We ran PBEsol on MnFeCoNi in I-4m2, No. 119 and found that its longitudinal speed of sound in a polycrystal is 6.822 km/s, its transverse speed of sound in a polycrystal is 3.863 km/s and its elastic Debye temperature is 586.7 K.

We ran PET-OMat-S (machine-learned potential) on Gd3Ga5O12 in Ia-3d and found that its longitudinal speed of sound in a polycrystal is 6.080 km/s, its transverse speed of sound in a polycrystal is 3.354 km/s and its elastic Debye temperature is 482.8 K. Measurements on it find a longitudinal speed of sound of 6.393 km/s (garnet, single crystal, 298 K, Hill average of single-crystal constants, adiabatic, ultrasonic pulse), a transverse speed of sound of 3.528 km/s (garnet, single crystal, 293 K, Hill average of single-crystal constants, adiabatic, ultrasonic pulse) and a Debye temperature of 515 K (garnet, from elastic constants).